DFT results

Q: What does r²SCANh give for Bi2Ti3O9 (P21)?
A: The calculated band gap is 3.30 eV.

Task: estimate the DFT (r2SCAN) result for Sc₄O₃N (Pm3̄m, no. 221).
Answer: calculated band gap 0.00 eV